| Formula | Symmetry | System | Theory | Theoretical band gap [eV] | experiment |
|---|---|---|---|---|---|
| Nb2SbO7F | Cmmm | (001) in-plane biaxial strain of -3% | HSE06 | 3.44 | - |
| AlNbO4 | P21212 | (100) in-plane biaxial strain of -0.5% | HSE06 | 3.80 | - |
| Ni3Fe | Pmmn | (001) in-plane biaxial strain of -3% | HSE06 | 0.00 | - |
| Mg6SnO8 | Fm-3m | - | LDA (VWN) | 3.84 | - |
| Bi4SiSe8 | F-43m | - | optB86b-vdW | 0.82 | - |
| Mo3GaC2 | P63/mmc | - | LDA | 0.00 | - |
| α-PbO2 | - | -2.4% strain applied along the [100] axis | r²SCAN | 0.00 | unstrained PbO2 (β, P42/mnm): optical gap 1.7 eV |
| MnFeSn | Pnma | - | PBEsol | 0.00 | - |
| Nb8Re | I4/mmm | at 12 GPa | GAM | 0.00 | - |
| KAu3S2 | R-3m | - | r²SCAN-L | 0.00 | - |
| Ta5NbSi4 | P4/m | - | HSE06 | 0.00 | - |
| Ca2Ti2SnO8 | C2/m | - | LC-ωPBE | 10.38 | - |